First-principles data

r²SCAN+rVV10 predicts that Pb5O4 in C2/m has a largest atomic magnetic moment of 0.43 μ_B, a μ_0M_s of 0.00 T, a magnitude of the spin polarisation P at the Fermi energy of 0.00 % and a FM stabilisation energy against the most favourable competing order of -58 meV per magnetic atom.
DFT-r2SCAN predicts that Y2Re3Mn3Al2B2 in Cm has a formation enthalpy of -0.29 eV per atom.